Calculated properties

## rhombohedral Ta₃WZr₂ [R3̄m, #166]
PET-OMat-S (machine-learned potential) results
remark: without LO-TO splitting
highest zone-center phonon: 227 cm⁻¹